the reaction Cu(P(CH3)3)(acac)(g) + Al(CH3)3(g) → Cu(s) + Al(acac)(CH3)2(g) + P(CH3)3(g) + CH3(g), acac: acetylacetonate
functional: ωB97M-V with measured sublimation enthalpies
remark: this method missed its lab check
reaction enthalpy at 298 K: -0.66 eV

the reaction Ni(CH2CHCH2)2(g) + 6 O2(g) → Ni(s) + 6 CO2(g) + 5 H2(g)
functional: ωB97M(2) with measured sublimation enthalpies
remark: the same calculation in ωB97M-V missed its lab check
reaction enthalpy at 298 K: -24.89 eV

the reaction Ti(CH3)Cl3(g) + 7/2 SiH3CH3(g) → TiSi2(s) + 3/2 SiCl2(g) + 3 H2(g) + 9/2 CH4(g)
functional: ωB97M(2) with measured sublimation enthalpies and rev-vdW-DF2's formation energy of the solid
remark: the same calculation in ωB97M-V missed its lab check
reaction enthalpy at 298 K: -0.39 eV

the reaction WO2Cl2(g) + 1/2 CH3OH(g) → W(s) + 1/2 CO(g) + O2(g) + 2 HCl(g)
functional: ωB97M(2) with measured sublimation enthalpies
remark: the same calculation in ωB97M-V missed its lab check
reaction enthalpy at 298 K: 6.19 eV